Simulation summary

In4SbP3 (P-43m) | DFT-PBEsol | incompressibility: 58 GPa
GaBP2 (P3m1) | PET-OMat-S (machine-learned potential) | incompressibility: 102 GPa
NaCl-type KBr | DFT-PBEsol | incompressibility: 16 GPa [experiment: bulk modulus 15 GPa]
TiCuAl (I4mm) | EAM (force field) (remark: doubtful: it relaxed to a cell whose proportions differ from the given one's by over 8%) | incompressibility: 80 GPa
AlB2-type ZrB2 | DFT-PBEsol | incompressibility: 251 GPa [experiment: bulk modulus 215 GPa (AlB2 type)]
Sc2SN (P4/mmm) | DFT-PBEsol | incompressibility: 146 GPa
HfNiGe (F-43m) | vdW-DF-cx | incompressibility: 143 GPa
MoTaW2 (P4/mmm) | EAM (force field) | incompressibility: 265 GPa
CsCl-type KI | DFT-PBEsol | incompressibility: 15 GPa [experiment: bulk modulus 10.1 GPa (CsCl structure, high-pressure phase, equation-of-state fit extrapolated to zero pressure, high-pressure X-ray diffraction)]
MgGeP2 (I-42d) | DFT-PBEsol | incompressibility: 69 GPa
Ti2TaRu3 (P4/mmm) | DFT-PBEsol | incompressibility: 245 GPa
Hf2CN (P4/mmm) | PET-OMAD-S (machine-learned potential) | incompressibility: 246 GPa
SiGe (P-3m1), +1.2% [0001] uniaxial strain | DFT-PBEsol | incompressibility: 78 GPa
cubic Na2S, ε_biax = -1% in the (001) plane | DFT-PBEsol | incompressibility: 32 GPa [experiment: unstrained Na2S (antifluorite, Fm-3m): bulk modulus 49.4 GPa (isothermal, literature value used as model input)]
rock-salt TaC (Fm-3m), at 5 GPa | PET-OMAD-S (machine-learned potential) | incompressibility: 328 GPa [experiment: TaC (Fm-3m) at ambient pressure: bulk modulus 330 GPa (298 K, isothermal)]
HgAl2Se4 (I-4), same cell size and shape as HgAl2S4 | PET-MAD-S 1.6 (machine-learned potential) | incompressibility: 71 GPa [experiment: unstrained HgAl2Se4 (defect chalcopyrite, I-4): bulk modulus 66 GPa]